Simulation summary

compound & symmetry & method & remark & result & measured \\
\hline
CdPbAs2 & I-42d & GGA-PBEsol & - & single-crystal elastic constant C44 26.02 GPa; Poisson's ratio (Voigt–Reuss–Hill average) 0.329; polycrystalline longitudinal sound velocity 3.352 km s⁻¹; transverse sound velocity v_t of the polycrystalline aggregate 1.691 km s⁻¹; θ_D^el 182.8 K & - \\
K2Na2SeTe & P4mm & r²SCAN & - & formation energy -1.25 eV atom⁻¹ & - \\
Mn3Si & Pm-3m & DFT-LDA & doubtful: it includes the strain energy of another functional's geometry & formation energy -0.09 eV atom⁻¹ & Mn3Si (Fm-3m): formation enthalpy -103 kJ/mol, or -0.268 eV/atom (298 K) \\
ZrCoF6 & R-3 & GGA-PBEsol & doubtful: the run may have ended in a false, metastable or unconverged electronic or spin state & electronic density of states near the Fermi level (within about 0.2 eV) 0.933 states/eV per atom; near-E_F spin polarization -100 % & - \\
Ag2GeTe2S & Cmc2_1 & r²SCAN & - & calculated direct band gap 0.444 eV & - \\
Mn2CSb & P6_3/mmc & GGA-PBEsol & - & net spin moment 1.00 μB per atom & - \\
Ba2H3Br & P-3m1 & SOGGA & without LO-TO splitting & highest phonon wavenumber at q = 0 (without LO–TO splitting) 903 cm⁻¹ & - \\
Sc4GeO8 & C2/m & GGA-PBEsol & - & calculated electronic band gap 3.40 eV & - \\